First-principles data

crystal & symmetry & case & functional & remark & principal ¹¹¹Cd hyperfine value (smallest in size) [MHz] & principal ¹¹¹Cd hyperfine value (middle in size) [MHz] & principal ¹¹¹Cd hyperfine value (largest in size) [MHz] \\
\hline
diamond cubic Si & Fd-3m & Cd on Si's site, charge +1, spin 3/2, about Td symmetry, nucleus: Cd with 4 Si at 2.58 Å, part of the defect and with the most spin & hybrid DFT (HSE06) & the isotropic part lacks core polarization & 185 & 185 & 185 \\